Computed values

formula  case  theory  remark  result
non-crystalline TiO2 with 4.1 surface OH groups per square nanometer  reaction C4H9S* + H2 → BuSH + H* at a full inhibitor layer of butanethiol (bound by BuSH + OH* → C4H9S* + H2O; 2.7 per nm²), 1.46 nm² cell, gas at 10 Pa  transition-state theory on ωB97M-V//r2SCAN+rVV10  r2SCAN+rVV10 missed its lab check on layers' densities and losses; one patch of a glass that a learned potential made; the loss may only thin the layer  log10 of the net rate per site in s⁻¹, ignoring competing reactions (150 °C) -11.3; log10 of the net rate per site in s⁻¹, ignoring competing reactions (250 °C) -7.7; log10 of the net rate per site in s⁻¹, ignoring competing reactions (350 °C) -5.5; log10 of the net rate per site in s⁻¹, ignoring competing reactions (450 °C) -4.2
amorphous Si3N4 with 4.3 NH2 and 4.3 NH per nm²  H2O adsorbed on a full inhibitor layer of trichloro(propyl)silane (bound by Si(nPr)Cl3 + H* → SiC3H7Cl2* + HCl; 2.6 per nm²), 1.16 nm² cell  r2SCAN+rVV10  one patch of a glass that a learned potential made; the slab has a lower form  shortest distance from the molecule's H to the surface's Cl 2.50 Å; shortest distance from the molecule's H to the surface's N 2.37 Å; net Bader charge of the adsorbed molecule -0.02 e